Computed values

tetragonal Bi$_{2}$Cu$_{2}$O$_{2}$TeS (space group No. 99), (102) face, terminated by O over Cu and Te, from the bulk band edges
functional: DFT-HSE06
ionisation energy: 4.6 eV

monoclinic Sb$_{3}$AsTe$_{6}$ (space group No. 11), (001) face, terminated by Te over Sb, Te and Te, from the bulk band edges
functional: DFT-HSE06
ionisation energy: 4.6 eV

orthorhombic Ba$_{2}$PdO$_{3}$ (space group No. 71), (110) face, terminated by Ba$_{2}$PdO$_{2}$ over O, from the bulk band edges
functional: DFT-r2SCAN
ionisation energy: 2.9 eV

Ag2CdSiSeS3 (space group Cm), (110) surface, ending in half a plane of Se over Ag, from the bulk band edges
functional: DFT-r2SCAN
ionisation energy: 6.2 eV

monoclinic AgCuIn$_{2}$Te$_{2}$Se$_{2}$ (space group No. 5), (20$\bar{1}$) face, terminated by Se over AgIn, from the bulk band edges
functional: DFT-HSE06
ionisation energy: 5.5 eV

trigonal Zn$_{4}$CoO$_{5}$ (space group No. 156), (10$\bar{1}$0) face, terminated by Zn$_{5}$O$_{5}$ over Zn$_{3}$Co$_{2}$O$_{5}$, from the bulk band edges
functional: r2SCAN+U
ionisation energy: 5.8 eV

Sc6MoO12 (space group R-3), (0001) surface, ending in 3 O over 3 O and 3 Sc, from the bulk band edges
functional: DFT-HSE06
ionisation energy: 7.7 eV

cubic Au$_{3}$TaTe$_{4}$ (space group No. 215), (110) face, terminated by half a layer of Au$_{2}$Te$_{2}$ over AuTaTe$_{2}$, from the bulk band edges
functional: DFT-HSE06
ionisation energy: 4.7 eV

monoclinic Ag$_{2}$SiS$_{3}$ (space group No. 14), (001) face, terminated by half a layer of Ag over 2 S, Ag, S, 2 Si, S, Ag, 2 S, 2 Ag and 2 S, from the bulk band edges
functional: DFT-HSE06
ionisation energy: 6.1 eV

trigonal Ba$_{3}$Si$_{6}$O$_{9}$N$_{4}$ (space group No. 143), (10$\bar{1}$0) face, terminated by O over SiO, from the bulk band edges
functional: DFT-HSE06
ionisation energy: 6.9 eV

orthorhombic Bi$_{3}$NbO$_{7}$ (space group No. 20), (110) face, terminated by half a layer of O over Bi, Bi, half a layer of O and O, from the bulk band edges
functional: DFT-HSE06
ionisation energy: 5.5 eV

wadeite-type Rb$_{2}$TiSi$_{3}$O$_{9}$, (10$\bar{1}$2) face, terminated by O (out of SiO) over O (out of RbO), O, Rb (out of RbO), O, Si, Si (out of SiO) and Rb, from the bulk band edges
functional: DFT-HSE06
ionisation energy: 7.2 eV

tetragonal aluminium sulfide, (001) face, terminated by 2 S over 2 Al, from the bulk band edges
functional: DFT-HSE06
ionisation energy: 6.5 eV

monoclinic CuAs$_{2}$ (space group No. 14), (10$\bar{1}$) face, terminated by Cu over As, from the bulk band edges
functional: DFT-HSE06
ionisation energy: 5.1 eV

triclinic C$_{17}$H$_{9}$Cl$_{2}$NO$_{3}$Pb (space group No. 2), (100) face, terminated by Cl over H, from the bulk band edges
functional: r2SCAN+rVV10
ionisation energy: 6.0 eV

SbO(PO4) (space group C2/c), (11-1) surface, ending in half a plane of Sb over O, from the bulk band edges
functional: DFT-HSE06
ionisation energy: 8.6 eV

orthorhombic antiperovskite Sr$_{3}$SiO, (010) face, terminated by half a layer of Sr over O, from the bulk band edges
functional: DFT-HSE06
ionisation energy: 1.8 eV

orthorhombic ordered BaSe$_{0.8}$S$_{0.2}$ (space group No. 71), (001) face, terminated by half a layer of BaS over BaSe, from the bulk band edges
functional: DFT-HSE06
ionisation energy: 4.7 eV

orthorhombic La$_{4}$N$_{2}$S$_{3}$ (space group No. 58), (101) face, terminated by S (out of LaS) over La (out of LaS) and La, from the bulk band edges
functional: DFT-r2SCAN
ionisation energy: 5.1 eV

KZn(BH4)Cl2 (space group P21/m), (10-1) facet, outermost layer Cl, subsurface H and ZnBH2, from the bulk band edges
functional: DFT-HSE06
ionisation energy: 9.0 eV

monoclinic barium molybdate (space group No. 12), (010) face, terminated by half a layer of O over Ba, Mo (out of MoO$_{2}$), 2 O (out of MoO$_{2}$), half a layer of O and Ba$_{2}$Mo$_{2}$O$_{4}$, from the bulk band edges
functional: DFT-r2SCAN
ionisation energy: 7.3 eV

triclinic C$_{11}$H$_{10}$Cl$_{2}$CuIN$_{2}$S$_{2}$ (space group No. 2), (100) face, terminated by Cl over H, from the bulk band edges
functional: r2SCAN+rVV10
ionisation energy: 4.7 eV

orthorhombic Sr$_{4}$(CN$_{2}$)N$_{2}$ (space group No. 62), (100) face, terminated by Sr over N, N and Sr, from the bulk band edges
functional: DFT-r2SCAN
remark: The ionisation energy lies outside the usual range, so it may be wrong
ionisation energy: 1.7 eV

triclinic Ba$_{2}$BiO$_{4}$ (space group No. 1), (10$\bar{1}$) face, terminated by half a layer of BiO$_{2}$ over Ba, from the bulk band edges
functional: DFT-HSE06
ionisation energy: 3.3 eV